Simulation summary

| crystal | space group | case | theory | remark | net unpaired spin inside the atomic Voronoi polyhedron [electrons] |
|---|---|---|---|---|---|
| ordered Hf₀.₅Zr₀.₅O₂ | Pc, No. 7 | chromium incorporated on the hafnium sublattice, polar orthorhombic phase, Hf and Zr in alternate (001) planes, charge +1, spin 1/2, about C1 symmetry, nucleus: Cr with 6 O at 1.61 to 2.13 Å, part of the defect and with the most spin | PBEsol on HSE06 geometries | may be spin-contaminated | 1.018 |
| 4H-SiC | - | rhodium at an interstitial site, 4H polytype, charge 0, spin 1/2, about C1 symmetry, nucleus: C with 4 Si at 1.86 to 1.89 Å, 2.74 Å from the atom with the most spin | r2SCAN on HSE06 geometries | - | 0.025 |
| monoclinic HfO2 | P21/c | Sn on Hf's site next to Ta on Hf's site, charge 0, spin 1/2, about C1 symmetry, nucleus: Ta with 7 O at 1.92 to 2.21 Å, part of the defect, 3.45 Å from the atom with the most spin | DD-PBE0 on HSE06 geometries | this charge is never the stable one | 0.088 |
| monoclinic ZrO₂ | P2₁/c, No. 14 | pair made of niobium incorporated on the zirconium sublattice and chlorine incorporated on the oxygen sublattice, charge 0, spin 1, on the O site with 3 Zr at a mean 2.09 Å, about C1 symmetry, nucleus: Zr with 6 O at 2.04 to 2.26 Å and 1 Cl at 2.62 Å, 3.6 Å from the atom with the most spin | DD-PBE0 on HSE06 geometries | - | 0.006 |